DFT results

Task: estimate the HSE06 at r2SCAN's lattice result for a V(Ga)-N(O) pair in β-gallium oxide (charge state +4, 4-fold coordinated Ga site and 4-fold coordinated O site, C1 symmetry but close to Cs).
Answer: average distance between the defect N atom and 3 neighboring O atoms 1.242 Å